Calculations on RbLiThS3 [Cmcm] with hybrid DFT (HSE06) yield a calculated lowest direct bandgap of 3.75 eV, a bandgap calculated with spin–orbit coupling (SOC) of 3.75 eV and a calculated smallest same-k valence-to-conduction gap with SOC of 3.75 eV.

With r2SCAN+rVV10, we obtain for metaboric acid [P2_1/c] a C46 of -23.2 GPa.